Computed values

At the ωB97M-V/SMD//B3LYP-D4 level, the aqueous oxidation of the Si-Si bond of SiH3-SiH3 (a cluster model of silicon) by H2O2 (3 further explicit waters, etchant at 1 mol/L, multistep oxidation) (remark: this method missed its lab check; the change with temperature is unreliable) shows a ΔG‡ at 80 °C (maximum rise in G from the reactants or any prior minimum) of 148.0 kJ mol⁻¹ and a log10(k_Eyring/s⁻¹) per bond at 80 °C with 1 mol/L etchant of -9.0.

At the ωB97M-V/SMD//B3LYP-D4 level, the oxidative attack of aqueous H2O2, accompanied by the F⁻ ion, on the Ge–Si bond of the SiGe model cluster Ge(SiH3)(OH)2-SiH3 (multi-step oxidation pathway, 3 extra explicit waters, 1 mol L⁻¹ pre-associated etchant) (remark: this method missed its lab check; the change with temperature is unreliable; ωB97M-V's barriers for Ge and SiGe are far above those from measured etch rates) shows a ΔG‡ at 80 °C (maximum rise in G from the reactants or any prior minimum) of 79.6 kJ mol⁻¹ and a log10 of the per-bond transition state theory rate in s⁻¹ at 80 °C with 1 M preformed etchant complex of 1.1.

At the ωB97M-V/SMD//B3LYP-D4 level, the aqueous cleavage of the Zr-N bond of Zr(OH)3-NH2 (a cluster model of the oxidised surface of a nitride of Zr) by F⁻ (3 further explicit waters, etchant at 1 mol/L, a path on which the metal first binds the new group) (remark: this method missed its lab check; the change with temperature is unreliable; the metal has fewer neighbors than in many solids, so may react far more easily than its film; the metal may hold too few waters; ωB97M-V's barriers on metals are below measured ones) shows a ΔG‡ at 80 °C (maximum rise in G from the reactants or any prior minimum) of 40.1 kJ mol⁻¹ and a log10(k_Eyring/s⁻¹) per bond at 80 °C with 1 mol/L etchant of 6.9.

According to ωB97M-V/SMD//B3LYP-D4, the aqueous cleavage of the Si-Ge bond of SiF3-GeH3 (a cluster model of SiGe) by OH⁻ (3 further explicit waters, etchant at 1 mol/L, associative path) (remark: this method missed its lab check; the change with temperature is unreliable; ωB97M-V's barriers for Ge and SiGe are far above those from measured etch rates) has a ΔG‡ at 80 °C (maximum rise in G from the reactants or any prior minimum) of 52.3 kJ mol⁻¹ and a log10(k_Eyring/s⁻¹) per bond at 80 °C with 1 mol/L etchant of 5.1.